DFT results

Compound, Symmetry, Case, Theory, Calculated band gap with SOC (negative for band overlap) [eV]
Mg2CdSb2, Ibca, "temperature: 300, doping: 20", r2SCAN's bands with HSE06's correction to the gap (with spin-orbit coupling), 0.77